amorphous indium gallium zinc oxide with an atomic ratio of In:Ga:Zn = 2:1:1, O atom (bonded to 1 In and 2 Ga; to 2 In and 2 Ga without the defect; 3.61 Å from the defect) at an O vacancy (charge +2; the missing O was bonded to 2 In and 1 Ga; nearest metals In at 2.3 Å, Ga at 2.4 Å, In at 2.4 Å, In at 2.7 Å and Ga at 3.5 Å) by r2SCAN (remark: such values missed their lab check; a learned potential made the glass; includes a lasting rearrangement of the glass) → ¹⁷O quadrupole coupling constant (C_Q) -3.49 MHz, η_Q 0.72